r2SCAN gives Ge1 O4 Ti1(11-1) (P2/c) an E_surf of 0.99 J/m^2. r2SCAN predicts that the (001) surface of BaLaZr3Ru2SnS (P4/nmm) has an E_surf of 0.36 J/m^2. PBEsol gives B1 Ni1 W1(001) (Pnma) (no spin) an E_surf of 3.48 J/m^2. r2SCAN predicts that Al7 Cu1 Zr4(02-21) (R-3m) has an E_surf of 1.85 J/m^2. r2SCAN predicts that B3 Fe1 Re1 W2(130) (Cmcm) has an E_surf of 2.56 J/m^2. r2SCAN gives ordered CuIn0.5Al0.5Se1.5S0.5(01-1) (P1) an E_surf of 0.45 J/m^2. r2SCAN predicts that Ni3 O8 V2(10-2) (P2_1/c) has an E_surf of 0.64 J/m^2. r2SCAN gives ordered Na0.75Li0.25Mg0.5Zn0.5F3(101) (I4_1/acd) (remark: perhaps lowered by a distortion) an E_surf of 0.57 J/m^2. r2SCAN gives Al3 Ru4 Ta1(001) (P4/mmm) an E_surf of 2.81 J/m^2. r2SCAN predicts that the (3-1-21) surface of Ho3As5O12 (R3) has an E_surf of 0.78 J/m^2. r2SCAN gives O2 Sb1 Y2(101) (I4/mmm) an E_surf of 0.78 J/m^2. r²SCAN+rVV10 gives S1 Se5(001) (P1) an E_surf of 0.18 J/m^2. r²SCAN+rVV10 predicts that Te2 Ti1 Zr2(001) (I4/mmm) has an E_surf of 0.22 J/m^2. r2SCAN predicts that Co3 Mn1 Ta2(10-14) (R-3m) has an E_surf of 2.70 J/m^2. r2SCAN predicts that Sc2 Se2 Te1(010) (Immm) has an E_surf of 0.35 J/m^2. r²SCAN+rVV10 gives the (112) surface of Ba2Bi (I4/mmm) an E_surf of 0.51 J/m^2. r2SCAN predicts that K3 La1 O6(111) (P2_13) (remark: may be polar) has an E_surf of 0.54 J/m^2. r²SCAN+U+rVV10 predicts that the (112) surface of CuTcO4 (Cmcm) has an E_surf of 0.42 J/m^2. r2SCAN predicts that Hg5 Pd4 Sb1(110) (Cmmm) has an E_surf of 0.58 J/m^2. r2SCAN predicts that Al14 Mg3 O24(10-10) (P-3m1) has an E_surf of 1.51 J/m^2. r2SCAN predicts that ordered Sr6Ti5Ge0.5Si0.5O18(103) (P2/m) has an E_surf of 1.26 J/m^2. r2SCAN predicts that O6 Ti8 Zr1(001) (P2/m) has an E_surf of 1.55 J/m^2. r2SCAN gives ordered Mg0.25Zn0.75O(10-1) (Cm) an E_surf of 1.22 J/m^2. RPBE predicts that In1 O2 Sn1(01-15) (R-3m) has an E_surf of 0.13 J/m^2.